Calculated properties

LAK on r²SCAN geometries gives a Zn atom (bonded to 4 O; 3.17 Å from the defect) at an O vacancy (charge 0; the missing O was bonded to 2 In and 2 Zn; nearest metals Zn at 1.7 Å, In at 1.9 Å, In at 2.1 Å, Zn at 2.6 Å and Zn at 3.2 Å) in amorphous InGaZnO4 generated with a cooling rate of 270 K/ps (remark: such values missed their lab check; a learned potential made the glass) a ⁶⁷Zn quadrupolar coupling constant C_Q of 32.9 MHz.